Calculations on tetragonal Ru3Ta2La (P4/mmm) with r²SCAN+SOC yield a density of states N(E) averaged over approximately E_F ± 0.2 eV of 0.634 states/eV per atom. Calculations on the (110) surface of ZrTiCoPd (P4mm) (4.2 Å film) with r²SCAN yield a density of states N(E) averaged over approximately E_F ± 0.2 eV of 1.017 states/eV per atom.